Within DFT-HSE06, a vacancy–Be defect pair (v_As–Be_Ga) in zinc-blende AsGa (charge -1, spin 1/2, about Cs symmetry, nucleus: As with 4 Ga at 2.45 to 2.49 Å, 2.49 Å from the atom with the most spin) (remark: this charge is never the stable one; the isotropic part lacks core polarization; in a test radical the isotropic part was over 25% off the all-electron value) is found to have a ⁷⁵As isotropic hyperfine coupling constant a_iso of 127 MHz and a ⁷⁵As anisotropic hyperfine constant b (A∥ = a + 2b) of 16.1 MHz.